Calculated properties

YNiGe2 in Cmcm (+1% biaxial strain in the (010) plane) was studied in r2SCAN meta-GGA, where its D(E) averaged from about 0.2 eV below to about 0.2 eV above E_F equals 0.394 states/eV per atom, its total energy per atom referenced to zero strain equals 1.170 meV per atom and its average in-plane normal stress (+ tensile, − compressive) equals 1.172 GPa.

Within r2SCAN+rVV10, Hf3Co in No. 63 is found to have a D(E) averaged from about 0.2 eV below to about 0.2 eV above E_F of 1.174 states/eV per atom.

ZrTa5C4 in No. 156 was studied in SCAN, where its D(E) averaged from about 0.2 eV below to about 0.2 eV above E_F equals 0.541 states/eV per atom.

Rh2Mg3 in P-3m1 was studied in DFT-LDA, where its D(E) averaged from about 0.2 eV below to about 0.2 eV above E_F equals 0.376 states/eV per atom.